scalar-relativistic PBE0 run on an isolated pair of neutral C and Ti atoms, lowest electronic state found, relative to the separate atoms (remark: not checked against measurements) finished: interaction energy (0.8 Å apart) = 58.24 eV, interaction energy (0.9 Å apart) = 31.49 eV, interaction energy (1 Å apart) = 16.04 eV, interaction energy (1.1 Å apart) = 7.008 eV, interaction energy (1.2 Å apart) = 1.785 eV, interaction energy (1.3 Å apart) = -1.217 eV
r2SCAN+rVV10 run on bare Si(100) slab with p(2×2) dimer buckling, surface Si atom (bonded to 3 Si, and to N of the adsorbate; 0.4 Å below the adsorbate-free surface's top heavy atom) beside reacted SiH(NMe2)3 (split into C4H13N2Si (on Si) and C2H6N (on Si)), adsorbate coverage of 0.85 per nm² (remark: other products may be lower) finished: shortest bond length Si-Si = 2.34 Å, longest bond length Si-Si = 2.40 Å, bond length Si-N (to the adsorbate) = 1.93 Å
rev-vdW-DF2 run on reaction CF3C(O)2CHC(CF3)O* → hfac* + O* on Cu(111), hfac: hexafluoroacetylacetonate (remark: not checked against measurements) finished: reaction energy (each species adsorbed separately) = 0.10 eV
LC-ωPBE-D3(BJ)/SMD//B3LYP-D4 run on aqueous reaction H3PO4 + H6O9Si3 (SMILES O[Si]1(O)O[Si](O)(O)O[Si](O)(O)O1) → Si(OH)2(OP(O)(OH)2)(OSi(OH)2(OSi(OH)3)), solutes in molecular (undissociated) form, 1 M in pure water, implicit solvation only (remark: checked against only a few measurements) finished: Gibbs energy of reaction at 25 °C = 4.7 kJ/mol
HSE06 ΔSCF on r2SCAN geometries run on amorphous In-Ga oxide (In:Ga = 1:1), In atom (with a share of the trapped electrons; neighbours O at 2.15 and 2.26 Å; nearest metal Ga at 2.87 Å; 3.63 Å from the defect) at an O vacancy holding one H (charge -1; as H on metal; the missing O was bonded to 3 In; nearest metals In at 1.6 Å, In at 2.1 Å, Ga at 3.1 Å, In at 3.5 Å and In at 3.6 Å) (remark: not checked against measurements; a learned potential made the glass; it may ionize in a larger cell; metals trap two of the electrons, and in HSE06 such forms are almost never as stable as charge +1; without the cell's charged background, about 0.2 eV higher per unit of positive charge) finished: core-level In 3d binding-energy shift (relative to its element's mean in the defect-free film) = -0.90 eV
ωB97X-D3(BJ) run on gaseous YH(OMe)2, name: hydridodimethoxoyttrium finished: Y-H distance (center to ligand) = 2.036 Å, Y-O distance (center to ligand) = 2.017 Å, H-Y-O angle = 119 degrees, O-Y-O angle = 123 degrees
LAK ΔSCF on r2SCAN geometries run on amorphous InGaZnO₄ (a-InGaZnO₄), In atom (neighbours O at 2.15, 2.18, 2.18, 2.26 and 2.30 Å; H at 1.89 Å; nearest metal Ga at 3.02 Å; 1.89 Å from the defect) at interstitial H (charge -1; as H on metal; nearest metals In at 1.9 Å, In at 1.9 Å, Ga at 2.8 Å, Ga at 2.8 Å and Zn at 3.2 Å) (remark: not checked against measurements; a learned potential made the glass; usually not the lowest form at this charge; includes a lasting rearrangement of the glass; without the cell's charged background, about 0.2 eV higher per unit of positive charge) finished: core-level In 3d binding-energy shift (relative to its element's mean in the defect-free film) = 0.09 eV
r²SCAN run on Nb (niobium) (Im-3m), point defect Be_Nb finished: relaxation volume (216-site supercell) = -7.5 Å³, distance from the defect atom to the nearest Nb atom = 2.81 Å, Bader charge of the Be defect atom = -0.12 e
B3LYP-D4/C-PCM run on aqueous cleavage of the Si-H bond of Si(OSiH3)3-H (a cluster model of silicon's native oxide) by two HF, 3 additional explicit water molecules, 1 M preassociated etchant, associative pathway (remark: this method missed its lab check) finished: Gibbs energy rise at 25 °C (between the two points that set ωB97M-V's barrier) = 108.6 kJ/mol
PBEsol run on a stack of amorphous Al2O3 between W(110) electrodes with 6.2 more O per nm², interface 2 (remark: one small model of the interface; the same calculation in HSE06 failed its lab check) finished: electron barrier from the Fermi level to the oxide's CBM = 0.79 eV
r2SCAN+rVV10 run on monoclinic P21/c ZrO₂ with 3.12% cation-site Mg doping and 1.56% of O sites vacant for charge compensation, Zr₃₁MgO₆₃ SQS supercell, one configuration, matched to the polar phase's (001) plane at -1% biaxial strain, own lowest-energy orientation (remark: not checked against measurements) finished: shortest edge of the pseudocubic cell = 5.008 Å, middle edge of the pseudocubic cell = 5.209 Å, longest edge of the pseudocubic cell = 5.330 Å
HSE06 ΔSCF on r2SCAN geometries run on amorphous InGaO_x (In/Ga = 2/1), metal with a share of the trapped electrons at interstitial H (charge -1; with two electrons trapped on metals) (remark: not checked against measurements; a learned potential made the glass; some sites may ionize in a larger cell; some sites aren't minima in HSE06; some sites include a lasting rearrangement of the glass; most sites are probably less stable than at charge +1) finished: scatter (1σ) of the core-level In 3d binding-energy shift (over 11 sites where that is In) = 0.31 eV